Simulation summary

With r2SCAN, we obtain for Ti$_{4}$Al$_{2}$ON (P-3m1) a magnitude of the O quadrupole coupling constant of 0.439 MHz, a highest O NQR frequency of 0.132 MHz, a V$_{zz}$ at the N nucleus of 0.36 ×10²¹ V/m², an EFG asymmetry parameter η at the N site of 0.00, a magnitude of the N quadrupole coupling constant of 0.178 MHz and a highest N NQR frequency of 0.133 MHz.
Calculations on ZrTi2Pd4P4 (Pm) with r2SCAN yield a Re(ε) at 633 nm of 4.6 and a dielectric loss factor ε″ at 633 nm wavelength of 22.
Calculations on Ti$_{12}$Sn$_{3}$Sb (titanium tin antimonide) (Pmmm) with r2SCAN yield a magnetic moment of 0.84 Bohr magnetons per atom.
Calculations on Ca$_{2}$Zn$_{2}$P$_{3}$ (calcium zinc phosphide) (C2/m) with r2SCAN yield a band gap E$_{g}$ neglecting spin-orbit coupling (r2SCAN) of 0.60 eV.
With r2SCAN, we obtain for FrGa(SeO$_{4}$)$_{2}$ (C2/m) an electron m* (∥ b) of 0.39 m_0, an electron m* at 14° relative to the a axis of 0.59 m_0 and a m$_{e}$* at 14° from the ab-plane normal of 0.78 m_0.
Calculations on the Mg-In-Ga compound Mg$_{5}$In$_{5}$Ga$_{2}$ (C2/m) with r2SCAN yield an intensity reflection coefficient at 450 nm of 87 %, an intensity reflection coefficient at 550 nm of 86 %, an intensity reflection coefficient at 633 nm of 86 % and an intensity reflection coefficient at 650 nm of 86 %.
With r2SCAN, we obtain for Ta3Co (Pm-3n) a computed E$_{g}$ (with SOC) of 0.00 eV.
With r2SCAN+rVV10, we obtain for C12H24MgO2 (P-1) a C$_{44}$ of 6.3 GPa, a C$_{55}$ of 8.2 GPa, a C$_{66}$ of 7.6 GPa, a C$_{14}$ of 0.2 GPa, a C$_{15}$ of 2.3 GPa and a C$_{16}$ of -1.1 GPa.